Calculated properties

formula  symmetry  system  functional  remark  result
CH<sub>3</sub>C(O)<sub>2</sub>CHC(CH<sub>2</sub>)O* → CH<sub>3</sub>C(O)<sub>2</sub>CHC(CH)O* + H* on Mo(110)  -  -  harmonic transition-state theory on r2SCAN+rVV10//rev-vdW-DF2  the same calculation in rev-vdW-DF2 missed its lab check on barriers  log10(k<sub>f</sub>/s⁻¹) at 200 °C 6.2; log10(k<sub>f</sub>/s⁻¹) at 300 °C 7.4; log10(k<sub>f</sub>/s⁻¹) at 400 °C 8.3; 300 °C reverse rate constant per site at unit coverages, log10(k/s⁻¹) 4.2
w-GaN with 6.25% Ge and 2.08% compensating vacancies on the cation sublattice  -  stress-free, one quasi-random Ga44Ge3N48 cell  HSE06  this method missed its lab check  calculated energy band gap (counting any defect levels) 2.08 eV
F⁻ production by DEA to gas-phase ZrF(NH<sub>2</sub>) with Zr(NH<sub>2</sub>) as the neutral fragment  -  -  r2SCAN-D4//ωB97X-D3(BJ)  not checked against measurements; a ground state's spin is unsure  thermodynamic energy threshold E<sub>thr</sub> at 0 K 3.58 eV
clean Cu(111)  -  C atom (in C2H5; bonded to 2 H and C, and to 3 Cu of the surface) of reacted ZnEt2 (split into C2H5Zn (on Cu) and C2H5 (on Cu)), coverage 0.67 per nm²  r2SCAN ΔSCF on r2SCAN+rVV10 geometries  its lab check passed, but had no case like this; other products may be lower  C 1s core-level binding energy (CLBE, Fermi-level reference, aligned to one measured peak) 283.66 eV
amorphous InGaZnO4 of low density (5.24 g/cm³)  -  O atom (bonded to 2 In and 1 Zn; 3.16 Å from the defect) at an O vacancy (charge +2; the missing O was bonded to 1 In and 2 Ga; nearest metals Ga at 1.9 Å, Ga at 2.2 Å, In at 2.7 Å, Ga at 3.2 Å and Zn at 3.5 Å)  HSE06 on r2SCAN geometries  such values missed their lab check; a learned potential made the glass  ¹⁷O quadrupolar coupling constant C_Q 5.95 MHz
HfNi2Si2  I4/mmm  -  RPBE  -  lattice parameter a 3.7801 angstrom; c-axis lattice parameter 9.7661 angstrom
sinoite (disilicon dinitride oxide)  -  substitutional C on the N site (CN)  DD-RSH-CAM  the carriers may be the host's own; a charge may not be stable; this method missed its lab check  highest stable defect charge state 1 e
β-Ga2O3  C2/m  interstitial H next to interstitial H, in its lowest form at each charge  DD-r2SCAN  not checked against measurements  V<sub>rel</sub> (q = 0) 6.7 Å3; formation energy sensitivity to equibiaxial tensile strain in the (001) plane for the defect with charge 0, ∂E<sub>form</sub>/∂ε -138 meV/%; strain coefficient of the formation energy for uniaxial stress along [100], tension positive, charge state q = 0 -62 meV/%